{"formula": "vacant O site in amorphous In2O3", "xc": "HSE06 (relaxed in HSE06)", "remark": "a learned potential made the glass; not checked against measurements; some of HISS's saddles weren't converged", "standard deviation over samples of the long-range migration barrier from the deepest site, charge +2 [eV]": 0.17}